Calculated properties

When O vacancy with 2 added H atoms near the amorphous SiO₂/amorphous InGaZnO₄ interface (5.6 angstroms inside the SiO₂ (amorphous) from interface 1) is calculated with HISS (remark: one site in one model; includes a wider rearrangement of the stack; an unsure charge correction; the passivant doesn't stay bonded at the defect; not checked against measurements), the binding energy against dissociation into 2 free H atoms (positive = bound), at EF = EV of amorphous InGaZnO₄ is 10.47 eV and the binding energy against dissociation into 2 free H atoms (positive = bound), at EF = EV + Eg/2 of amorphous InGaZnO₄ is 6.91 eV.
When an O-vacancy–2H complex near the interface of an orthorhombic Hf₀.₅Zr₀.₅O₂(100) layer on amorphous SiO₂ (0.6 angstroms inside the SiO₂ (amorphous) from interface 1) is calculated with hybrid DFT (HSE06) (remark: one site in one model; includes a wider rearrangement of the stack; not checked against measurements), the binding energy against dissociation into 2 free H atoms (positive = bound), with charge +2 conserved is 4.27 eV.
We ran hybrid DFT (HSE06) on O vacancy with 2 added H atoms near the amorphous HfO₂/amorphous SiO₂ interface (0.8 angstroms inside the SiO₂ (amorphous) from interface 1) (remark: one site in one model; not checked against measurements) and found that its binding energy against dissociation into 2 free H atoms (positive = bound), with charge +1 conserved is 3.90 eV, its binding energy against dissociation into 2 free H atoms (positive = bound), with charge 0 conserved is 4.01 eV, its binding energy against dissociation into 2 free H atoms (positive = bound), at EF = EV + Eg/2 of amorphous HfO₂ is 4.50 eV and its Eb relative to 2 free H atoms (positive if bound), EF at the CBM of a-HfO₂ is 4.01 eV.